Simulation summary

GFN1-xTB (tight binding) gives SiGe (space group I-4m2) a lowest optical phonon at the zone centre (negative if imaginary) of 93.86 cm⁻¹.
B3LYP gives Al5InN6 (space group P3m1) (on the lattice of InGa5N6) a theoretical band gap of 2.87 eV.
PBEsol gives VZr2Hf2N5 (space group R-3m) a density of states within about 0.2 eV of the Fermi level of 0.405 states/eV per atom.
PBE gives rutile TiO2 (space group P4_2/mnm) (+2.4% biaxial strain in the (100) plane) a theoretical band gap of 1.86 eV. In the lab, unstrained TiO2 (rutile, P42/mnm) shows a band gap of 3.03 eV (bulk).
Stillinger-Weber (force field) predicts that Cd8SSe7 (space group Pm) has a volume of 27.3 Å³ per atom.
PBEsol predicts that SnBi2ZnO6 (space group Cm) has a hole mass (harmonic mean over directions) of 1.152 m_e.
PBEsol predicts that Pb2ZrSnSe6 (space group Cm) has a hole mass (harmonic mean over directions) of 0.814 m_e.
PBE+D3(BJ) gives ordered GaSe0.5S0.5 (space group P6_3mc) (remark: doubtful) a density of 4.523 g/cm³.